[transition-state theory on HSE06-D3(BJ)//r²SCAN+rVV10] amorphous SiO2 with 4.1 OH per nm², reaction O-H* + Ru(acac)3 → O-Ru(acac)2* + Hacac (Ru(acac)3 = tris(acetylacetonato)ruthenium) at a full inhibitor layer of acetic acid (bound by AcOH + OH* → C2H3O2* + H2O; 3.4 per nm²), less one molecule per cell,, 1.45 nm² cell, gas at 10 Pa (remark: not checked against measurements; from a constrained structure, not a true saddle; one patch of a glass that a learned potential made; the slab has a lower form; the top may be a constrained point on the way into the layer; with estimated vibrations): log10 of the reaction probability per collision (250 °C) = -14.6
[optB88-vdW//r²SCAN+rVV10] bare (0001) face of ruthenium, reaction [C6H17N2Si]* + HfCp2Me2 → Me* + [C6H17N2Si]Hf(C5H5)2Me* (HfCp2Me2 = bis(cyclopentadienyl)dimethylhafnium) at a full inhibitor layer of bis(dimethylamino)dimethylsilane (bound by SiMe2(NMe2)2 → SiC6H17N2* + ½ H2; 1.9 per nm²), 1.57 nm² cell (remark: not checked against measurements): reaction energy (from the separated reactants to the adsorbed products) = 0.19 eV
[optB88-vdW//r²SCAN+rVV10] bare TiN(100), reaction C4H3S* + H2 → thiophene + H* at a full inhibitor layer of thiophene (bound by thiophene → C4H3S* + ½ H2; 3.9 per nm²), 1.78 nm² cell (remark: r2SCAN+rVV10 missed its lab check on layers' densities and losses): activation barrier (from the adsorbed state) = 0.70 eV, transition-state energy (relative to the separated reactants) = 0.50 eV, reaction energy (from the separated reactants to the adsorbed products) = -0.14 eV
[rev-vdW-DF2//r²SCAN+rVV10] amorphous HfO2 with 6.7 OH per nm², reaction [C6H4N3]* + Hf(NMe2)4 → NMe2* + [C6H4N3]Hf(NMe2)3* (Hf(NMe2)4 = tetrakis(dimethylamido)hafnium) at a full inhibitor layer of benzotriazole (bound by benzotriazole + OH* → C6H4N3* + H2O; 4.2 per nm²), 1.19 nm² cell (remark: not checked against measurements; from a constrained structure, not a true saddle; one patch of a glass that a learned potential made): transition-state energy (relative to the separated reactants) = 1.69 eV, activation barrier (from the adsorbed state) = 2.42 eV
[r²SCAN+rVV10] half-monolayer Cl adsorbed in the fourfold hollows of Cu(100) (c(2×2) overlayer), reaction Ru(tmm)(CO)3 → Ru(tmm)(CO)2* + CO* (and then CO leaves to the gas; Ru(tmm)(CO)3 = tricarbonyl(trimethylenemethane)ruthenium), 1.01 nm² cell (remark: this method missed its lab check on barriers; a higher saddle may lie on the way): activation barrier (from the adsorbed state) = 2.17 eV, transition-state energy (relative to the separated reactants) = 1.71 eV
[r²SCAN+rVV10] bare W(110), reaction HfCp(NMe2)3 → Hf(C5H5)(NMe2)2* + NMe2* (HfCp(NMe2)3 = (cyclopentadienyl)tris(dimethylamido)hafnium) at a full inhibitor layer of butyltrihydroxysilane (bound by Si(nBu)(OH)3 → SiC4H11O3* + ½ H2; 5.4 per nm²), 1.48 nm² cell (remark: not checked against measurements; a surface atom is drawn up, over an unknown barrier; from a constrained structure, not a true saddle): transition-state energy (relative to the separated reactants) = 10.76 eV, activation barrier (from the adsorbed state) = 11.31 eV, shift of the transition-state energy by the inhibitor (inhibited less uninhibited surface, each at its best site) = 13.73 eV
[r²SCAN+rVV10] bare (110) face of molybdenum, tris(tert-butoxy)(hydroxy)silane adsorbed on a full inhibitor layer of aniline (bound by aniline → C6H6N* + ½ H2; 2.6 per nm²), less one molecule per cell,, 1.54 nm² cell: shortest distance from the molecule's O to an inhibitor's H = 2.20 Å, height of the precursor's Si above the undisturbed layer's top heavy atom = 1.8 Å, net Bader charge of the adsorbed molecule = -0.15 e